First-principles data

At the r2SCAN+rVV10 level, Bi2SrSe4 (Pnma, No. 62) shows a density of 6.59 g/cm3, a formation energy with respect to competing phases of 4 meV atom⁻¹ and a cohesive energy per atom of 3.53 eV atom⁻¹.
At the r²SCAN level, GaRh2Fe7 (P4/mmm, No. 123) shows a density of 8.91 g/cm3, a formation energy with respect to competing phases of -4 meV atom⁻¹, a cohesive energy per atom of 4.86 eV atom⁻¹ and a N(EF) of 0.45 per eV per atom.
At the r²SCAN level, Al4Sc2Be2O11 (C2/c, No. 15) shows a density of 3.73 g/cm3, a formation energy with respect to competing phases of 80 meV atom⁻¹ and a cohesive energy per atom of 6.54 eV atom⁻¹.
According to r²SCAN, Nb2Ta7Na2C9 (I4/mmm, No. 139) has a density of 10.27 g/cm3, a cohesive energy per atom of 7.51 eV atom⁻¹ and a N(EF) of 0.267 per eV per atom.